DFT results

Crystal & Symmetry & Case & Theory & Remark & Result \\
\hline
cerium bromide & P63/m, no. 176 & - & r2SCAN meta-GGA & doubtful: the cell isn't fully relaxed & magnetization M 0.2 μB/atom \\
LiTaCoGa & F-43m, no. 216 & Mo_Ta, site fraction 1/8 & r2SCAN meta-GGA & - & net spin magnetic moment per cell 1 μ_B; largest local spin magnetic moment μ_spin 0.578 μ_B \\
Sn2TeS6 & P-31m, no. 162 & 2D form, number of layers: 2 & HSE06+D3 & - & computed direct band gap 2.309 eV \\
CsV2S2O & P4/mmm, no. 123 & Mn_V, site fraction 1/8 & r2SCAN meta-GGA & - & substitution energy 0.8 eV \\